First-principles data

Compound & Symmetry & System & Functional & Remark & Result \\
\hline
Ir5ZnAl4 & P4/mmm & (101) surface, 11.7 Å film & HSE06 & - & work function Φ 3.8 eV \\
Sr2Ag3AlSn4 & P-4m2, tetragonal & neutral point defect Ag_Sn (site 1 of 3), simulation box of 30 atoms & r2SCAN & - & avg. 1NN radial relaxation around the defect (+ outward, − inward) -0.022 Å; maximum atomic displacement in the host lattice 0.114 Å \\
Ta2Pt3S2Se8 & P-1, triclinic & point defect Sb_Ta, substitution level 1/4 & rVV10 & - & substitution energy 2.1 eV \\
Cu3Nb2O8 & P-1, triclinic & point defect Ge_Nb, substitution level 1/4 & PBEsol & not the ground state & unit-cell edge length a 5.151 Å; b 5.367 Å; c 5.964 Å; average nearest-neighbor distance at the 6-coordinate dopant site 1.959 Å; relative variation of the volume per atom -2.180 % \\
SnGeSi2O8 & P-4, tetragonal & point defect N_O (next to 1 Si), substitution level 1/16 & SevenNet-l3i5 (machine-learned potential) & - & substitution energy 4.9 eV \\
MoIr4Cu3Al4 & C2, monoclinic & (1 0 0) face, 8.1 Å thick film & vdW-DF & - & mean density of states in a window of roughly ±0.2 eV centred on EF 0.545 states/eV per atom \\
In4AlP4As & I-4m2, tetragonal & - & PBEsol & - & lowest zone-center optical phonon frequency (negative if imaginary) 46.40 1/cm \\
Al2Cu & - & thin film exposing the (010) face, thickness ≈ 8 Å, indexed as {110} in the underlying cubic cell, Co substituted for the outermost Cu & PBEsol & doubtful & mean density of states in a window of roughly ±0.2 eV centred on EF 0.455 states/eV per atom \\
TaCoNiSi3 & R3m & (11-20) surface, 3.9 Å film & MACE-MPA-0 (machine-learned potential) & - & surface energy γ 1.7 J/m2 \\
Y2Co5Ni5 & Pmmm, orthorhombic & point defect Pt_Ni (next to 4 Co and 4 Ni), substitution level 1/10 & r2SCAN & - & mean density of states in a window of roughly ±0.4 eV centred on EF 0.784 states/eV per atom; near-EF spin polarization -61.10 %; total spin magnetic moment of the cell 20.36 Bohr magnetons; maximum local spin moment 1.919 Bohr magnetons \\
BaCu2Si & P63/mmc, hexagonal & (10-10) face, 7.2 Å thick film & r2SCAN & - & average nearest-neighbour interatomic distance 2.531 Å; distance between the top and bottom atomic planes of the slab 6.001 Å; smallest interatomic separation 2.322 Å \\
delafossite AgAlO2 & R-3m, rhombohedral & (10-10) face, 5.8 Å thick film & r2SCAN & - & average nearest-neighbour interatomic distance 1.888 Å; distance between the top and bottom atomic planes of the slab 5.050 Å; smallest interatomic separation 1.791 Å \\